DFT (r2SCAN) run on TlPb6S7 (R-3) finished: ΔEf = -0.60 eV/atom
DFT (r2SCAN) run on NaMoO2(AsO4) (Pca21, no. 29) (remark: without LO-TO splitting) finished: maximum zone-center phonon frequency (no LO-TO splitting) = 994 cm^-1
r²SCAN+rVV10, averaged at 300 K run on Al3BC (P63/mmc, no. 194) finished: average hole effective mass = 0.57 m_e
DFT (r2SCAN) run on LiLaCdSb2 (P3m1, no. 156) finished: high-frequency dielectric constant = 13.83, frequency of the lowest Γ-point optical mode = 61 cm^-1, frequency of the highest optical mode at the Γ point (LO–TO splitting included) = 284 cm^-1
r²SCAN+rVV10, from the optical spectrum run on RbYI3 (P63/m, no. 176) finished: intraband plasma energy ħω_p = 2.01 eV
DFT (r2SCAN) run on ThBiSb (Pnma, no. 62) finished: density ρ = 10.05 g/cc, formation energy ΔEcp relative to the most competing phases = 49 meV/atom, cohesive energy per atom = 4.37 eV/atom, density of states at the Fermi energy = 0.09 per eV per atom
the Wannier-Mott model (on r²SCAN's masses and permittivity) run on CsK2As (Fm-3m, no. 225) finished: Wannier-Mott exciton radius = 23.1 Å, excitonic binding energy EB from the Mott–Wannier model = 0.051 eV
DFT (r2SCAN) run on CaIr3B2 (P6/mmm, no. 191) finished: calculated electronic band gap = 0.00 eV
an optimally tuned hybrid run on rocksalt magnesium oxide finished: calculated electronic band gap = 8.22 eV; vs experimental value: band gap = 8.0 eV (probably optical gap)
DFT (r2SCAN) run on LiPdGaGe (Pbam) finished: ΔEf = -0.42 eV/atom
r²SCAN+rVV10 run on Ga2GeSe2 (P3m1) finished: density ρ = 5.06 g/cc, formation energy ΔEcp relative to the most competing phases = 9 meV/atom, cohesive energy per atom = 3.63 eV/atom
DFT (r2SCAN) run on FeSi-type TcSi finished: ΔEf = -0.52 eV/atom
DD-r²SCANH with spin-orbit coupling run on Ruddlesden-Popper Ba2ZrS4 finished: calculated electronic band gap = 1.76 eV
DFT (r2SCAN) run on La2LuYSb2 (P-4m2, no. 115) (remark: the magnetic order is undecided) finished: net spin moment = 0.06 μB per atom
a sum over the Fermi surface (r²SCAN on LDA's structure, without spin-orbit coupling) run on Cs2K4Au3S2 (Immm, no. 71) finished: mean intraband plasma frequency = 2.59 eV, minimum directional plasma frequency = 0.22 eV, largest principal value of the plasma frequency tensor = 3.32 eV, rms Fermi velocity = 8.84 10⁵ m/s, ρ0λ = 69.4 10⁻¹⁶ Ω m², ρλ along the best axis = 44.8 10⁻¹⁶ Ω m²
DD-RSH-CAM with spin-orbit coupling run on SrSnSiS4 (Ama2, no. 40) finished: calculated smallest vertical gap relative to the band gap Eg, both from DD-RSH-CAM = 0.16 eV